- Y₃Sc₂InN₆ (space group C2/m, #12), uniaxial strain ∥ [010]: +2.4%: MACE-MPA-0+D3(BJ) (machine-learned potential) energy relative to the unstrained cell 6.794 meV/atom, uniaxial stress, positive in tension 6.563 GPa
- ordered Si₀.₅Sn₀.₅ (space group P-6m2, #187), +1% isotropic strain within the (0001) plane: r2SCAN energy relative to the unstrained cell 2.610 meV/atom, mean in-plane stress, positive in tension 1.520 GPa
- Au2BrI (space group P-421m), +1% uniaxial strain along [110], other dimensions held: PET-MAD-S 1.6+D3(BJ) (machine-learned potential) energy relative to the unstrained cell 0.261 meV/atom, uniaxial stress, positive in tension 0.263 GPa
- ordered Cs₀.₂₅Rb₀.₇₅HSe (space group P1, #1), uniaxial strain ∥ [100]: -1%: r2SCAN energy relative to the unstrained cell 0.285 meV/atom, uniaxial stress, positive in tension -0.303 GPa
- Sn2PbGeSe2Te2 (space group Pm), -1.6% biaxial strain in the (001) plane: r²SCAN+rVV10 energy relative to the unstrained cell 3.778 meV/atom, mean in-plane stress, positive in tension -1.344 GPa
- K₂CaH₃F (space group Immm, #71), -0.5% isotropic strain within the (001) plane: r2SCAN energy relative to the unstrained cell 0.219 meV/atom, mean in-plane stress, positive in tension -0.367 GPa
- FeB (space group Cmcm), +2.4% biaxial strain in the (001) plane: MACE-MPA-0 (machine-learned potential) energy relative to the unstrained cell 9.810 meV/atom, mean in-plane stress, positive in tension 8.479 GPa
- VSb2 (space group I4/mcm), -3% biaxial strain in the (110) plane: PET-OMat-S (machine-learned potential) energy relative to the unstrained cell 24.23 meV/atom, mean in-plane stress, positive in tension -7.076 GPa